compound, space group, theory, result
Al3P2As, P3m1, PBE, volume 22 A^3/atom
Fe3CoNi2, No. 123, SevenNet-0 (machine-learned potential), single-crystal elastic constant C44 84.49 GPa; νH 0.338; longitudinal wave velocity of the polycrystalline aggregate 4.985 km s⁻¹; transverse wave speed cT in a polycrystalline solid 2.465 km s⁻¹; θD from the mean sound velocity 367.3 K